We ran transition-state theory on rev-vdW-DF2 with r2SCAN+rVV10's prefactor on a single Mn adatom on monolayer 1T-HfS2 (remark: the same calculation in r2SCAN+rVV10 missed its lab check on barriers) and found that its rate per path of hopping in the easiest direction (25 °C) is 8.7 s⁻¹, its rate per path of hopping in the easiest direction (100 °C) is 1900 s⁻¹, its rate per path of hopping in the easiest direction (250 °C) is 920000 s⁻¹ and its rate per path of hopping in the easiest direction (400 °C) is 2.8e+07 s⁻¹.

When Pt/Pt(1 ML)/Ru(0001) with the overlayer pseudomorphic, single adatom is calculated with transition-state theory on r2SCAN+rVV10 (remark: not checked against measurements; the added element's arrangement is assumed), the rate per path of hopping in the easiest direction (25 °C) is 1e+09 s⁻¹, the rate per path of hopping in the easiest direction (100 °C) is 4.5e+09 s⁻¹, the rate per path of hopping in the easiest direction (250 °C) is 2.4e+10 s⁻¹ and the rate per path of hopping in the easiest direction (400 °C) is 6e+10 s⁻¹.

When a single Cu adatom on Mo(110) with Ru in a quarter of its top layer is calculated with transition-state theory on r2SCAN+rVV10 (remark: not checked against measurements; the added element's arrangement is assumed), the rate per path of hopping in the easiest direction (25 °C) is 380000 s⁻¹, the rate per path of hopping in the easiest direction (100 °C) is 8.3e+06 s⁻¹, the rate per path of hopping in the easiest direction (250 °C) is 2.8e+08 s⁻¹ and the rate per path of hopping in the easiest direction (400 °C) is 2e+09 s⁻¹.

We ran transition-state theory on RPBE with r2SCAN+rVV10's prefactor on Ir/W(110) (single adatom) (remark: the same calculation in r2SCAN+rVV10 missed its lab check on barriers) and found that its rate per path of hopping in the easiest direction (25 °C) is 0.0099 s⁻¹, its rate per path of hopping in the easiest direction (100 °C) is 6.5 s⁻¹, its rate per path of hopping in the easiest direction (250 °C) is 10000 s⁻¹ and its rate per path of hopping in the easiest direction (400 °C) is 630000 s⁻¹.

When an isolated Cu adatom on Cu(111) with in-surface Ga at a concentration of 1/4 ML is calculated with transition-state theory on r2SCAN+rVV10 (remark: not checked against measurements; the added element's arrangement is assumed; only a scale, as the barrier is under 3 kT), the rate per path of hopping in the easiest direction (400 °C) is 9.8e+10 s⁻¹.

We ran transition-state theory on HSE06//r2SCAN+rVV10 with r2SCAN+rVV10's prefactor on a single Ru adatom on bare α-Al2O3(0001) (remark: the same calculation in r2SCAN+rVV10 missed its lab check on barriers; assumes that the spin changes freely along the path; functionals disagree on its spin) and found that its rate per path of hopping in the easiest direction (25 °C) is 6.7e+07 s⁻¹, its rate per path of hopping in the easiest direction (100 °C) is 5.5e+08 s⁻¹, its rate per path of hopping in the easiest direction (250 °C) is 6.1e+09 s⁻¹ and its rate per path of hopping in the easiest direction (400 °C) is 2.3e+10 s⁻¹.

We ran transition-state theory on PBEsol on a single H adatom on bare rutile TiO2(110) (remark: the same calculation in r2SCAN+rVV10 missed its lab check on barriers; depends on the slab's thickness; the prefactor is assumed, and may be tenfold off) and found that its rate per path of hopping in the easiest direction (25 °C) is 0.00069 s⁻¹, its rate per path of hopping in the easiest direction (100 °C) is 1.4 s⁻¹, its rate per path of hopping in the easiest direction (250 °C) is 8800 s⁻¹ and its rate per path of hopping in the easiest direction (400 °C) is 1.2e+06 s⁻¹.

When a single Ru adatom on the Ta_0.75Zr_0.25 top layer of Ta(110) is calculated with transition-state theory on r2SCAN+rVV10 (remark: not checked against measurements; the slab's magnetism may be an artefact; the added element's arrangement is assumed), the rate per path of hopping in the easiest direction (25 °C) is 9.1e-12 s⁻¹, the rate per path of hopping in the easiest direction (100 °C) is 4.7e-07 s⁻¹, the rate per path of hopping in the easiest direction (250 °C) is 0.11 s⁻¹ and the rate per path of hopping in the easiest direction (400 °C) is 110 s⁻¹.